| compound | symmetry | functional | result |
|---|---|---|---|
| Zn5Fe | Cmmm | r2SCAN meta-GGA | ΔEf 0.0 eV per atom |
| Pt3Ta | Pmmn | r2SCAN meta-GGA | intraband plasma frequency 3.79 eV; vF,rms 4.18 ×10⁵ m/s; product of resistivity and mean free path 16.0 ×10⁻¹⁶ Ω m²; lowest plasma frequency ωp 2.73 eV; max. plasma freq. 4.32 eV; best-axis ρλ 12.8 ×10⁻¹⁶ Ω m² |